the gas-phase addition MoOCl3 + N2H4 → Mo(NH2NH)(OH)Cl3; ωB97X-D3(BJ); net charge on the Mo atom in reactant 1 by Hirshfeld partitioning: 0.76 e; r(H-N) for the reacting bond of reactant 2: 1.02 Å; H–N Mayer bond order in the second reactant (reacting bond): 0.99